DFT results

Experiment gives CdS (P63mc) a bulk modulus of 64.3 GPa. According to r²SCAN, zinc-blende CdS (space group F-43m) has a bulk modulus of 61 GPa.